DFT results

1. Li3Ag2AuGa4Al2O12 (space group Cmcm): r2SCAN meta-GGA computed least direct gap 2.15 eV
2. Lu4Na2Si8PN17 (space group No. 8): r2SCAN meta-GGA electronic permittivity by r2SCAN 4.41